compound & symmetry & method & K0 [GPa] \\
\hline
CrTiN₂ & Pmm2 & GGA-PBE & 307 \\
YCoAl₂ & Cmcm & r²SCAN & 95 \\
ε-nickel nitride & - & r²SCAN & 222 \\
Lu₂CoMnO₆ & P2₁/c & r2SCAN+U & 196 \\